First-principles data

* Sr4Zn3Ge (Pmm2), neutral Zn vacancy (site 1 of 3), 32-atom cell: r²SCAN+D3(BJ)-ATM density of states N(E) averaged over approximately E_F ± 0.4 eV 0.679 states/eV per atom